Formula; Case; Method; Remark; Result
hydroxylated (010) face of beta-Ga2O3 bearing 5.8 terminal and 5.8 bridging OH groups per square nanometer; "surface Ga atom (bonded to 5 O, and to F of the adsorbate; 1.9 Å below the adsorbate-free surface's top heavy atom; Ga-O 1.88 to 2.12 Å, Ga-adsorbate F 2.06 Å) beside intact adsorbed MoF6, coverage 0.73 per nm²"; r²SCAN on r²SCAN+rVV10 geometries; "at best metastable, as a reacted form is lower; a bond of the surface opens"; "Bader charge of Ga (ground state) 2.02 e; Bader charge of Ga (with the core hole, counting its charge) 2.44 e"
wurtzite AlN; v_{Al}-Ga_{Al} pair, charge -3, atom: Ga with 4 N at 1.85 to 2.00 Å, part of the defect; r2SCAN meta-GGA; -; Bader charge of Ga (ground state) 1.59 e